When a C atom (in C5H5MgO3; bonded to H and 2 C; C-C 1.36 to 1.46 Å) of the adsorbed product of the step O-Mg(C5H5)* + O3 → O-Mg(C5H5O3)* (earlier: MgCp2 binds at O-H and loses Cp as CpH) on hydroxylated MgO(111), with 13.1 bridging OH per nm² (coverage 1.09 per nm²) is calculated with HSE06 ΔSCF on r²SCAN+rVV10 geometries (remark: its lab check passed, but had no case like this; the product may have lower forms), the binding energy Eb of the carbon 1s level with respect to the vacuum level of the surface without adsorbates (calibrated to one measured line) is 287.92 eV.
We ran HSE06 on Si on Hf's site next to Ta on Hf's site in HfZrO4 (Pc) (an ordered alloy, in its lowest form at each charge) (remark: not checked against measurements) and found that its trace of the relaxation volume tensor for q = -1, EF at the VBM is 2.3 Å³, its relaxation volume of the defect with charge -1, electron chemical potential at the CBM is 0.5 Å³, its dΔE_f/dε for (001) in-plane biaxial strain (positive in tension), q = -1, εF = 0 at the VBM is -147 meV/% and its rate of change of formation energy with axial tensile strain, stress applied along [100] only, charge -1, electron chemical potential at the valence band maximum is -58 meV/%.
When gaseous AlMe2(SiCl3) (name: dimethyl(trichlorosilyl)aluminium) is calculated with binary-encounter-Bethe (BEB) theory on G0W0 levels//ωB97X-D3(BJ) (remark: not checked against measurements), the total electron-impact ionization cross section at 10 eV is 0.0391 Å², the total electron-impact ionization cross section at 12 eV is 0.623 Å², the total electron-impact ionization cross section at 15 eV is 3.39 Å², the total electron-impact ionization cross section at 20 eV is 9.25 Å², the total electron-impact ionization cross section at 30 eV is 16.8 Å² and the total electron-impact ionization cross section at 50 eV is 22.3 Å².
We ran r²SCAN+rVV10 on Mg/W co-substituted Pca2₁ Hf₀.₅Zr₀.₅O₂ (Mg on 3.12% of cation sites, W on 3.12% of cation sites) (zero stress, one Hf₁₅Zr₁₅MgWO₆₄ SQS supercell, coherent switching, oxygen moving across the cation planes, Pbcm pathway) and found that its transition-state volume per cation is 32.56 Å³ and its theoretical bandgap energy (at the transition state) is 2.7 eV.
When vacancy-mediated Na diffusion in vanadium aluminum carbide (No. 194) (substitutional on the Al site, paired with V_Al) is calculated with optB86b-vdW on r²SCAN geometries (remark: the same calculation in r2SCAN missed its lab check), the extrinsic diffusion activation energy (fixed vacancy concentration) is 0.85 eV.
When Ni at an interstitial site in ordered In₀.₂₅Al₀.₇₅P (No. 215) (ordered phase of the alloy) is calculated with HSE06 (remark: a lower state may be missing; this method missed its lab check on levels), the zero-phonon energy for electron capture at a centre of charge +1 is 1.23 eV, the E_rel (e⁻ capture at q = +1) is 0.18 eV, the mean energy of the phonons coupled to electron capture by a center of charge +1 is 37 meV, the HR factor S, lower limit (e⁻ capture, charge state +1) is 4.9, the classical barrier height Eb for radiationless electron capture at defect charge +1 is 1.52 eV and the peak photon energy emitted if electron capture by the +1 charge state is radiative is 1.05 eV.
We ran HSE06 on a Ta-for-Ge substitution in α-germanium monoselenide (No. 62) (remark: a charge may not be stable; unreliable, as a larger cell changes the relaxation energy greatly) and found that its E_rel (e⁻ capture at q = +1) is 0.52 eV.
When vacancy-mediated Au diffusion in Ni₂Al₃ (No. 164) (substitutional on the Ni site, paired with V_Ni) is calculated with r2SCAN (remark: not checked against measurements; the whole cell distorts, so it may depend on the cell's size; an upper bound; activation energies built on it missed their lab check), the migration barrier Em (∥ [001]) is 2.93 eV, the Em (3D), upper bound is 3.00 eV and the peak energy of the highest impurity–vacancy exchange step, measured from the most strongly bound impurity–vacancy pair is 2.55 eV.
When an O interstitial complexed with a La-for-Al substitution in α-aluminum oxide (charge +1, spin 1/2, about C1 symmetry, nucleus: O with 1 O at 1.32 Å, 1 Al at 1.78 Å and 1 La at 2.56 Å, part of the defect and with the most spin) is calculated with r²SCAN on HSE06 geometries (remark: in a test radical the isotropic part was over 25% off the all-electron value), the Fermi contact hyperfine coupling a_iso of ¹⁷O is -57.3 MHz and the axial component of the ¹⁷O hyperfine tensor, (A∥ − A_iso)/2 is -82.1 MHz.
When germanium–hydrogen bond scission in GeH₃-H on reaction with NH₂O⁻ under aqueous conditions (adduct-free direct pathway, 1 M etchant, 3 added explicit waters) is calculated with ωB97M-V/SMD//B3LYP-D4 (remark: this method missed its lab check; the change with temperature is unreliable; a lower path may exist; ωB97M-V's barriers for Ge and SiGe are far above those from measured etch rates), the activation free energy at 80 °C (largest rise from the reactants or any earlier minimum) is 124.2 kJ mol⁻¹ and the log10(k_Eyring/s⁻¹) per bond at 80 °C with 1 mol/L etchant is -5.5.
We ran r2SCAN on an O atom (bonded to 3 In; 2.80 Å from the defect) at interstitial H (charge -1; as H on metal; nearest metals In at 1.9 Å, In at 2.0 Å, Zn at 2.5 Å, Zn at 2.8 Å and In at 3.0 Å) in a-In-Zn-O (cation ratio In:Zn = 2:1) (remark: such values missed their lab check; a learned potential made the glass; usually not the lowest form at this charge) and found that its ¹⁷O quadrupolar coupling constant C_Q is 4.21 MHz and its asymmetry parameter of the nuclear quadrupole interaction is 0.57.
When substitutional Te complexed with substitutional C in silicon (lowest-energy configuration for each charge state) is calculated with HSE06, the change in charged-state formation energy at EF = VBM, q = +1, hydrostatic ΔV/V = -1.5% is -57 meV, the change in charged-state formation energy at EF = VBM, q = +1, hydrostatic ΔV/V = +1.5% is 52 meV, the change in defect formation energy at -2% biaxial strain in the (001) plane, most favorable orientation, charge state +1, Fermi level at the VBM is -23 meV, the change in defect formation energy at +2% biaxial strain in the (001) plane, most favorable orientation, charge state +1, Fermi level at the VBM is 235 meV, the strain-induced shift in formation energy for the lowest-energy defect orientation, uniaxial stress along [110], -1% strain, q = +1, EF = E_VBM is -5 meV and the strain-induced shift in formation energy for the lowest-energy defect orientation, uniaxial stress along [110], +1% strain, q = +1, EF = E_VBM is 0 meV.
When Mo at the coincidence interface of Rh(111) with Si-terminated 3C-SiC(111) (one solute atom per 0.75 nm², matched at 4:3 surface cells, rotated by 30°, SiC strained by 0.7% and 0.7%) is calculated with RPBE (remark: the same calculation in r2SCAN missed its lab check; an idealized interface, with no sites tried inside the SiC; the conductor would break within itself first), the ΔW_sep per solute atom (Rice-Wang), solute on the Rh fracture surface, negative for embrittlement is -0.25 eV.
When the O atom (of those within 4 Å) whose 1s level changes most at an O vacancy (charge 0) in amorphous InGaZnO₄ with a low mass density of 4.75 g cm⁻³ is calculated with LAK with a full core hole on r²SCAN geometries (remark: such values missed their lab check; a learned potential made the glass; some sites aren't minima in HSE06; some sites include a lasting rearrangement of the glass), the O K-edge XANES onset energy shift with respect to the same atom in the defect-free host, averaged over the 5 sites where the absorber is bonded to 2 In and 1 Ga is -0.31 eV, the O K-edge XANES onset energy shift with respect to the same atom in the defect-free host, averaged over the 5 sites where the absorber is bonded to 2 In and 1 Zn is -0.39 eV, the O K-edge XAS onset shift versus the same atom in the defect-free cell, averaged over 6 sites with 1 In, 1 Ga and 1 Zn neighbours is -0.56 eV, the 32-site average of the O K-edge NEXAFS centroid shift with respect to the same atom in the defect-free cell is -0.02 eV, the defect-induced shift of the O K-edge XAS centroid for the same atom (lowest of 32 sites) is -0.37 eV and the O K-edge XANES centroid shift vs. the same atom without the defect (max of 32 sites) is 0.39 eV.
When a Ti-for-Al substitution in rhombohedral LAO (No. 167) is calculated with r2SCAN (remark: the spin is unsure), the unpaired electron count at charge +1 is 0.0, the unpaired electron count at charge 0 is 1, the unpaired electron count at charge -1 is 2, the on-site magnetic moment of Ti in the 0 charge state, integrated over the PAW sphere is 0.78 μB and the on-site magnetic moment of Ti in the -1 charge state, integrated over the PAW sphere is 1.20 μB.
When an O atom (bonded to 2 In and 2 Zn at 1.96 to 2.27 Å) in non-crystalline In–Ga–Zn oxide with [In]:[Ga]:[Zn] = 2:1:3 (quenched, defect-free, sample ID 5) is calculated with r²SCAN with semicore states (remark: such values missed their lab check; a learned potential made the glass), the ¹⁷O quadrupolar coupling constant C_Q is 3.28 MHz.
When an unsupported (1̄11) nanosheet comprising 6 cationic layers of m-ZrO₂ (P21/c) (unpassivated, 44 Å² cell containing 1 Ca_Zr and 1 oxygen vacancy, dopants in the second cation layer from the surface) is calculated with PBEsol on r²SCAN+rVV10 geometries (remark: not checked against measurements; includes a move of the O vacancy to the surface), the solution energy per Ca, taking up rock-salt CaO and giving off monoclinic ZrO₂ is 0.417 eV per Ca and the E_vac offset change vs. undoped film (dopant-side face − far face) is -0.63 eV.
When an In atom (neighbours O at 2.11, 2.14, 2.15, 2.17 and 2.21 Å; nearest metal In at 3.14 Å; 5.03 Å from the defect) at an O vacancy holding one H (charge 0; as H on metal; the missing O was bonded to 1 In and 3 Zn; nearest metals Zn at 2.0 Å, Zn at 2.0 Å, In at 2.2 Å, Zn at 2.8 Å and In at 3.0 Å) in non-crystalline In–Ga–Zn oxide with [In]:[Ga]:[Zn] = 3:1:1 is calculated with r2SCAN (remark: a learned potential made the glass; it may ionize in a larger cell; this form is never the stable one in HSE06), the spin-up minus spin-down s-electron count in the atomic PAW sphere is 0.004 electrons, the p spin population ρp inside the atom's PAW sphere is 0.002 electrons and the d contribution to the atomic spin moment inside the PAW sphere is 0.001 electrons.
When cubic rocksalt (B1) GaN with zinc and tungsten substituting 37.5% and 12.5% of the cations, respectively (zero external stress, random alloy modelled by one Ga₂₄Zn₁₈W₆N₄₈ SQS) is calculated with r²SCAN+rVV10, the volume per cation site is 20.57 Å³.
When an H on metal at an O vacancy holding one H (charge +1) in amorphous In-Ga-Zn oxide (In:Ga:Zn = 1:4:1) is calculated with HSE06 on r²SCAN geometries (remark: such values missed their lab check, which had only other elements; a learned potential made the glass; some sites include a lasting rearrangement of the glass), the mean magnitude of the nuclear quadrupole coupling constant C_Q of ²H over the 3 sites bonded to 1 Ga and 1 Zn is 0.087 MHz and the mean magnitude of the nuclear quadrupole coupling constant C_Q of ²H over the 3 sites bonded to 1 In and 1 Ga is 0.070 MHz.
We ran PBEsol on Cl diffusion along the coincidence interface of Cu(111) with Si-terminated 3C-SiC(111) (matched at 13:9 surface cells, rotated by 13.9°, SiC strained by -1.4% and -1.4%) (remark: the same calculation in r2SCAN missed its lab check; an idealized interface) and found that its migration barrier of the Cl_Cu–V_Cu complex in the [1̄01] direction is 2.30 eV, its migration barrier of the Cl_Cu–V_Cu complex in the [12̄1] direction is 2.30 eV, its migration energy of the Cl interstitial or interstitialcy along [1̄01] is 1.16 eV and its migration energy of the Cl interstitial or interstitialcy along [12̄1] is 1.16 eV.
When a surface N atom (bonded to 5 Ta, and to Ta of the adsorbate; 0.6 Å below the adsorbate-free surface's top heavy atom) beside intact adsorbed TaCl5 on clean c-TaN(100) with a distorted structure (adsorbate coverage of 0.65 per nm²) is calculated with r²SCAN ΔSCF on r²SCAN+rVV10 geometries (remark: its lab check passed, but had no case like this; the thin slab distorts; the surface is metastable, as it has a lower form; the slab is probably too thin, so it may be 0.4 eV off), the N 1s core-level binding energy relative to EF (calibrated against one experimental peak) is 398.01 eV, the XPS chemical shift of N 1s from the substrate component is -0.42 eV, the N 1s CLS in the initial-state approximation, relative to the substrate peak is -0.45 eV and the N 1s XPS shift due to final-state effects, measured from the substrate's own peak is 0.03 eV.
We ran transition-state theory on r²SCAN+rVV10 on the reaction TaCl5 → TaCl4* + Cl* (dissociative adsorption) on bare Al(111) surface (1.10 nm² surface cell) (remark: this method missed its lab check on barriers) and found that its log10[k(100 °C)/s⁻¹], starting from the adsorbed state is 11.7, its log10[k(200 °C)/s⁻¹], starting from the adsorbed state is 11.9, its log10[k(300 °C)/s⁻¹], starting from the adsorbed state is 12.1 and its log10[k(400 °C)/s⁻¹], starting from the adsorbed state is 12.2.
When H at an interstitial site complexed with an Y-for-Hf substitution in m-hafnia (charge -1, spin 1/2, about C1 symmetry, nucleus: O with 4 Hf at 2.12 to 2.29 Å, 2.13 Å from the atom with the most spin) is calculated with PBEsol on HSE06 geometries (remark: this charge is never the stable one), the Fermi contact hyperfine coupling a_iso of ¹⁷O is -0.19 MHz, the axial component of the ¹⁷O hyperfine tensor, (A∥ − A_iso)/2 is -6.04 MHz, the nuclear quadrupole coupling constant of ¹⁷O is -0.29 MHz and the Voronoi spin population of the atom is 0.077 electrons.